Computed values

Task: estimate the r²SCAN result for V2Ta4C3N3 (space group P3m1, #156) (in the V2W4C3N3 lattice).
Answer: bulk modulus 398 GPa

Q: What does SevenNet-l3i5 (machine-learned potential) give for Ti2WCo6Ni3 (space group R3m, #160)?
A: The bulk modulus is 201 GPa.

Task: estimate the GGA-PBEsol result for BaCa2Zn2MgCd (space group R3m).
Answer: bulk modulus 25 GPa

Experiment gives InAs (6-coordinate, Fm-3m) a bulk modulus of 40.6 GPa (high-pressure phase).
Task: estimate the PET-OMAD-S (machine-learned potential) result for rocksalt indium(III) arsenide (space group Fm-3m, #225) (in the InP lattice).
Answer: bulk modulus 111 GPa

Task: estimate the SOGGA result for Ca2MgAuN (space group P4/mmm) (on the lattice of Ca2MgZnN).
Answer: bulk modulus 59 GPa

Q: What does MACE-MPA-0 (machine-learned potential) give for PbNiO3 (lead nickelate) (space group Pm-3m, #221)?
A: The bulk modulus is 131 GPa.

Q: What does GGA-PBEsol give for ordered Mg0.25Zn0.75Se (space group P3m1, #156)?
A: The bulk modulus is 60 GPa.

Q: What does GGA-PBEsol give for Ca2AlNbO6 (space group Fm-3m, #225) (in the Sr2AlNbO6 lattice)?
A: The bulk modulus is 153 GPa.

Task: estimate the PET-OMat-S (machine-learned potential) result for SrEu3Mg4 (space group P4/mmm, #123).
Answer: bulk modulus 21 GPa

Q: What does r²SCAN give for ScRuC2 (space group P4/nmm, #129) (in the ScFeC2 lattice)?
A: The bulk modulus is 337 GPa.

Q: What does MACE-MPA-0 (machine-learned potential) give for MgTa3Fe8 (space group R3m, #160)?
A: The bulk modulus is 183 GPa.

Experiment gives Cu (Fm-3m) a bulk modulus of 140 GPa (293 K, soft).
Task: estimate the MEAM (force field) result for Cu (copper) (space group Fm-3m, #225).
Answer: bulk modulus 142 GPa

Task: estimate the SG4 result for InAl3P2Sb2 (space group Cmm2, #35).
Answer: bulk modulus 65 GPa

Task: estimate the rev-vdW-DF2 result for 1T-zirconium diselenide.
Answer: bulk modulus 33 GPa

Q: What does PET-OMAD-S (machine-learned potential) give for Al2STe2 (space group Imm2, #44)?
A: The bulk modulus is 25 GPa.

Q: What does rVV10 give for C22H12S4 (space group P-1, #2) (remark: doubtful: the cell isn't fully relaxed)?
A: The bulk modulus is 16 GPa.

Task: estimate the SevenNet-0 (machine-learned potential) result for Ni4CoAl5 (space group P4/mmm, #123).
Answer: bulk modulus 172 GPa

Task: estimate the EAM (force field) result for PtCo3Pd (space group Imm2, #44).
Answer: bulk modulus 208 GPa

Q: What does PET-OMat-S (machine-learned potential) give for Au2CuIn4 (space group R-3m, #166)?
A: The bulk modulus is 64 GPa.

Task: estimate the DFT-LDA result for Ba2PtIrSb2 (space group P-6m2, #187).
Answer: bulk modulus 76 GPa

Q: What does r²SCAN give for Ti2NbGa2 (space group P4/mbm, #127)?
A: The bulk modulus is 140 GPa.

Task: estimate the GGA-PBEsol result for CoCuO4 (space group I4_1md, #109) (in the IrCuO4 lattice).
Answer: bulk modulus 88 GPa

Task: estimate the PET-OMat-S (machine-learned potential) result for MnNi2 (space group C2/m, #12).
Answer: bulk modulus 314 GPa

Task: estimate the GGA-PBEsol result for BaAuO2 (space group Cmmm).
Answer: bulk modulus 85 GPa

Q: What does GGA-PBEsol give for Be2HgZnSeTe3 (space group Pmm2, #25)?
A: The bulk modulus is 56 GPa.

Task: estimate the HSE result for Rb3K2LiP2 (space group R-3m).
Answer: bulk modulus 16 GPa

Task: estimate the r²SCAN result for Ca2PtNi3 (space group R-3m, #166).
Answer: bulk modulus 115 GPa

Task: estimate the r²SCAN result for TiPdGe (space group P-6m2).
Answer: bulk modulus 161 GPa

Q: What does GGA-PBEsol give for Ir7In (space group Fm-3m, #225) (in the Pt7In lattice)?
A: The bulk modulus is 249 GPa.

Q: What does PET-OMat-S (machine-learned potential) give for Hf2ZrTiN4 (space group Pmmm, #47)?
A: The bulk modulus is 250 GPa.

Q: What does PET-OMat-S (machine-learned potential) give for NiCoPd3Al (space group P-6m2, #187)?
A: The bulk modulus is 158 GPa.

Q: What does GGA-PBEsol give for CdCoO2 (space group P4/mmm, #123)?
A: The bulk modulus is 167 GPa.